{"compound": "monoclinic Sr2NiAs2", "space_group": "No. 12", "method": "r2SCAN", "compression modulus [GPa]": 57}
{"compound": "hexagonal Zr3Ru3SiP2", "space_group": "No. 189", "method": "r2SCAN", "real part of the relative permittivity at 633 nm": 17, "imaginary part of the dielectric function at 633 nm": 25}
{"compound": "hexagonal Mg6RhBi2", "space_group": "No. 189", "method": "r2SCAN", "position of the reflectivity dip [nm]": 460, "reflectivity at the bottom of the spectral dip [%]": 44}
{"compound": "orthorhombic ZrGe3", "space_group": "No. 63", "method": "r2SCAN", "reflectance at 450 nm [%]": 60, "reflectance at 550 nm [%]": 62, "reflectance at 633 nm [%]": 60, "reflectance at 650 nm [%]": 61}